Calculated properties

ordered In0.5Al0.5P (P-4m2), interstitial iron atom (Fe(i)), at the chemical-potential limit giving the lowest formation energy, Δμ(Fe) = -0.14 eV (elemental reference) by r2SCAN with HSE06 band edges (remark: a lower state may be missing; not checked against measurements) => formation energy with Fermi level at valence band top (charge +2) 0.34 eV, formation energy with Fermi level at valence band top (charge +1) 1.01 eV, formation energy with Fermi level at valence band top (charge 0) 2.56 eV, formation energy with Fermi level at valence band top (charge -1) 4.96 eV, formation energy with Fermi level in mid gap 2.14 eV
MgZn3Se4 (P-43m), C on Zn's site, an ordered alloy, with the pure elements as reservoirs by hybrid DFT (HSE06) (remark: not checked against measurements) => formation energy with Fermi level at valence band top (charge -3) 14.11 eV
Al8SbAs7 (F-43m), S on Sb's site, an ordered alloy, in the growth that favours it most, with chemical potentials relative to the elements of -2.07 eV for S and -0.54 eV for Sb by r2SCAN with HSE06 band edges (remark: not checked against measurements) => formation energy with Fermi level at valence band top (charge +1) -1.02 eV, formation energy with Fermi level at valence band top (charge -1) 2.76 eV, formation energy with Fermi level in mid gap -0.20 eV
macedonite (lead titanate), nitrogen incorporated on the oxygen sublattice (NO), 2c Wyckoff site, 2-fold coordinated by titanium at 1.97 Å on average, optimal growth conditions for incorporation, nitrogen and oxygen chemical potentials of -1.03 and -2.69 eV relative to the pure elements by r2SCAN with HSE06 band edges (remark: not checked against measurements) => formation energy with Fermi level at valence band top (charge +4) 1.66 eV